First-principles data

ZrGeTe3Se (Cmc2_1, no. 36) by r2SCAN+rVV10 → elastic constant (C44) 20.9 GPa, elastic constant (C55) 21.8 GPa, elastic constant (C66) 12.7 GPa